Simulation summary

[r²SCAN+U] beta′-NiLiPO₄: net moment = 0.0 μB per atom
[r²SCAN+rVV10] CrTl₂Cl₄ [Cmce] (remark: the magnetic order is undecided): net moment = 0.6 μB per atom
[r2SCAN meta-GGA] BiO₂ [P4₂/mnm]: net moment = 0.0 μB per atom
[r2SCAN meta-GGA] NiCN₂ [R3̄m]: net moment = 0.0 μB per atom